Simulation summary

amorphous oxide with a metal composition of In:Ga:Zn = 5:1:6, O atom (bonded to 1 In and 3 Zn at 1.93 to 2.24 Å), defect-free, melt-quenched sample 3
functional: DFT (r2SCAN)
remark: such values missed their lab check; a learned potential made the glass
¹⁷O quadrupolar coupling constant C_Q: -2.03 MHz
quadrupole asymmetry parameter η: 0.85